Computed values

formula & system & method & remark & result \\
\hline
reaction Ru(dmpd)2* → Ru(dmpd)* + dmpd* on Ru(10-11) & dmpd: 2,4-dimethylpentadienyl & harmonic transition-state theory on optB88-vdW//rev-vdW-DF2 & the same calculation in rev-vdW-DF2 missed its lab check on barriers; the path may rise further; only an estimate, as no saddle converged & log10(k_f/s⁻¹) at 200 °C 10.7; log10(k_f/s⁻¹) at 300 °C 11.1; log10(k_f/s⁻¹) at 400 °C 11.3; log10 k_b (s⁻¹ per site, unit coverages) at 300 °C -21.3 \\
surface reaction AlH(CH3)F_ads → AlHF_ads + CH3_ads at the Al/Ru-terminated (110) surface of RuAl & - & harmonic transition-state theory on rev-vdW-DF2 & this method missed its lab check on barriers; only an estimate, as no saddle converged & log10(k_f/s⁻¹) at 200 °C 10.9; log10(k_f/s⁻¹) at 300 °C 11.2; log10(k_f/s⁻¹) at 400 °C 11.3; log10 k_b (s⁻¹ per site, unit coverages) at 300 °C 9.4; log10 of the fraction of gas-phase collisions with the surface that lead to reaction at 300 °C 0.0 \\
CO2* decomposition into CO* and O* on molybdenum (321) precovered with 9.0 CO nm⁻² & 1.11 nm² cell & harmonic transition-state theory on optB88-vdW//rev-vdW-DF2 & the same calculation in rev-vdW-DF2 missed its lab check on clean surfaces' barriers; the layer rearranges into a higher form than its reference, and a lower one may exist; the layer has a lower arrangement that the search missed; the barrier may be far too high, as the path may not begin at the reactant's lowest pose; the search may have missed a lower arrangement of the layer & log10(k_f/s⁻¹) at 200 °C 7.5; log10(k_f/s⁻¹) at 300 °C 8.7; log10(k_f/s⁻¹) at 400 °C 9.5 \\
reaction Hf(MeCp)2(NH2)* → Hf(MeCp)2(NH)* + H* on Hf/N-terminated HfN(100) & - & harmonic transition-state theory on rev-vdW-DF2 & this method missed its lab check on barriers & log10(k_f/s⁻¹) at 200 °C 1.1; log10(k_f/s⁻¹) at 300 °C 3.2; log10(k_f/s⁻¹) at 400 °C 4.7 \\